compound & symmetry & case & functional & remark & result & measured \\
\hline
cubic Rb2SeCl6 & #225 & neutral Rb vacancy (V_Rb), supercell of 36 atoms & r²SCAN & - & mean radial displacement of the defect's first coordination shell (positive outward) 0.029 Å; largest host-atom relaxation distance 0.051 Å & - \\
In2SSeTe & - & neutral In vacancy (5-fold site) in a sheet, 35-atom cell & r²SCAN & - & calculated maximum gap around the Fermi energy 0.620 eV; calculated gap between the highest occupied and lowest unoccupied levels 0.000 eV & - \\
tetragonal TiNbCo4Al2 & #115 & Nb-site Ta (Ta_Nb), substitution level 1/4 & r²SCAN & - & D(E) averaged from about 0.4 eV below to about 0.4 eV above E_F 0.762 states/eV per atom & - \\
monoclinic Zr3Ga7 & #12 & - & WC & doubtful: it includes the strain energy of another functional's geometry & E_form -0.6 eV/atom & - \\
monoclinic Mg8Si8SeO23 & #6 & - & HSE & doubtful: the cells may differ in a second way, such as a distortion that only some of them made, so their differences needn't come from the stated change & calculated maximum gap around the Fermi energy 5.463 eV & - \\
orthorhombic VIr2Al8 & #71 & - & LDA & - & D(E) averaged from about 0.4 eV below to about 0.4 eV above E_F 0.237 states/eV per atom & - \\
Ba2YOsO6 & Fm-3m & (110) surface, 11.8 Å film & GGA-PBEsol & not the ground state; doubtful & surface energy σ 1.3 J/m² & - \\
trigonal NbSn3S8 & #156 & - & r2SCAN+SOC & - & D(E) averaged from about 0.4 eV below to about 0.4 eV above E_F 0.185 states/eV per atom & - \\
monoclinic La8PtAu2 & #12 & (110) surface, t_film = 5.0 Å & HSE12s & doubtful: it includes the strain energy of another functional's geometry & surface energy σ 0.7 J/m² & - \\
tetragonal HfTe4 & #124 & (110) surface, t_film = 9.2 Å & r²SCAN & - & calculated band gap 0.4 eV & - \\
hexagonal Mg6Y6Rh2Ag2ZnAu & #174 & - & r²SCAN & - & ρ 5.634 g/cm³; mean NN distance 2.840 Å; lattice parameter along the a axis 7.669 Å; lattice parameter c 7.889 Å; average bond length from Zn to its 6 closest atoms 2.741 Å; average bond length from Au to its 6 closest atoms 2.741 Å & - \\
HfGaF5 & C2/c & Ta substituting for Hf, 1 in 4 & GGA-PBEsol & - & net magnetic moment of the simulation cell (spin only) 1 μB & - \\
orthorhombic Ba2In5Ga3 & #21 & In-site Zn (Zn_In) (site 2 of 4), substitution level 1/15 & PET-MAD-S 1.6 (machine-learned potential) & - & substitution energy E_sub 0.2 eV & - \\
tetragonal GeS2 & I-42d & - & MACE-MPA-0 (machine-learned potential) & - & arithmetic mean of the Voigt and Reuss shear moduli 14.63 GPa; Young's modulus E in the Hill approximation 36.05 GPa; single-crystal elastic constant C11 43.09 GPa; single-crystal elastic constant C12 0.37 GPa; single-crystal elastic constant C13 20.12 GPa; single-crystal elastic constant C33 41.90 GPa & GeS2 (amorphous): shear modulus = 8.9 GPa, Young's modulus = 20 GPa \\
HfVGe & P4/nmm & (100) surface, 3.7 Å film & rev-vdW-DF2 & - & D(E) averaged from about 0.2 eV below to about 0.2 eV above E_F 1.221 states/eV per atom & - \\
Ag2In5 & I4/mmm & Al substituting for In (site 2 of 3), 1 in 25 & r²SCAN & - & D(E) averaged from about 0.4 eV below to about 0.4 eV above E_F 0.379 states/eV per atom & - \\